Simulation summary

When NiSi2 (Fm-3m) (+6.75% shear strain between [110] and [001]) is calculated with DFT (PBEsol), the lowest Γ-point phonon frequency excluding acoustic modes (imaginary reported as negative) is 281.0 cm⁻¹. We ran HISS on WVSi2C4 (P3m1) and found that its atomic volume is 10.9 Å3/atom. We ran DD-RSH-CAM on Ga2AlP2As (I-4m2) ((001)-plane biaxial strain: -2.25%) and found that its theoretical bandgap energy is 1.88 eV. We ran hybrid DFT (HSE06) on ScTiFe2Re2 (Imm2) (remark: doubtful) and found that its theoretical bandgap energy is 0.00 eV. When PtIr2CuAl4 (P4mm) is calculated with PBEsol+SOC, the average DOS within approximately ±0.2 eV of the Fermi level is 0.288 states/eV per atom. We ran DFT (PBEsol) on Ga3AlSbP2N (Pmm2) and found that its empirical Vickers hardness estimate is 6.556 GPa, its longitudinal wave velocity of the polycrystalline aggregate is 5.420 km/s, its isotropic aggregate VS is 3.010 km/s and its θD from the mean sound velocity is 375.4 K. When Au2Ga2Se3Te (C2) is calculated with DFT (r2SCAN), the reciprocal of the direction-averaged inverse hole effective mass is 0.227 m₀. When LaFeF6 (Fm-3m) (+0.8% biaxial strain in the (110) plane) is calculated with DFT (PBEsol), the lowest Γ-point phonon frequency excluding acoustic modes (imaginary reported as negative) is 14.68 cm⁻¹. We ran DFT (PBEsol) on Ta4WMoRu2 (Amm2) and found that its E_f is -0.31 eV per atom. When Ti6Sc2O (P-3m1) is calculated with DFT (PBEsol), the E_f is -0.61 eV per atom. When Ba3Rh6Zn2Cd (C2/m) is calculated with hybrid DFT (HSE06), the atomic volume is 24.2 Å3/atom. We ran hybrid DFT (HSE06) on Mg3Zn2O5 (R-3m) and found that its theoretical smallest valence-to-conduction band gap at the same k-point is 4.711 eV. We ran DFT (LDA) on Cd7STe6 (R-3m) (remark: doubtful) and found that its average DOS within approximately ±0.4 eV of the Fermi level is 0.395 states/eV per atom. When Al2SbAs (P4/mmm) (+2.4% uniaxial strain parallel to [110]) is calculated with hybrid DFT (HSE06), the average DOS within approximately ±0.2 eV of the Fermi level is 0.383 states/eV per atom, the average band velocity magnitude at EF is 7.517 10⁵ m/s and the applied uniaxial stress (σ > 0 for tension) is 2.991 GPa. We ran DFT (r2SCAN) on cadmoselite (CdSe) ((10-10)-plane biaxial strain: -1%) (remark: without LO-TO splitting) and found that its highest Γ-point phonon frequency is 187 cm⁻¹. We ran PET-OMat-S (machine-learned potential) on Ru2CuPtO8 (Immm) and found that its bulk modulus B is 202 GPa. When Sn2OBr2 (C2/m) is calculated with M08-HX, the theoretical bandgap energy is 4.98 eV. We ran r²SCAN+D3(BJ) on stibnite Sb2S3 (Pnma) (-1% uniaxial strain parallel to [001]) and found that its strain-induced change in total energy is 0.281 meV/atom and its applied uniaxial stress (σ > 0 for tension) is -0.383 GPa. When ScInTe3 (P21/m) is calculated with PET-MAD-S 1.6+D3(BJ) (machine-learned potential), the atomic volume is 33.3 Å3/atom. We ran DFT (PBEsol) on LiNiBr4 (I-4) (remark: not the ground state) and found that its theoretical bandgap energy is 0.32 eV. We ran DFT (r2SCAN) on VNb2C2 (R-3m) and found that its ρ0 × λ (∥ c) is 11.30 10⁻¹⁶ Ω m². We ran SG4 on Ca2ZnCdSi2 (C2/m) and found that its E_f is -0.40 eV per atom. We ran DFT (PBEsol) on Ta2CuAl3 (R-3m) and found that its E_f is -0.36 eV per atom. We ran vdW-DF-cx on Ba2PdH4 (I4/mmm) and found that its CBM effective mass is 0.58 m₀.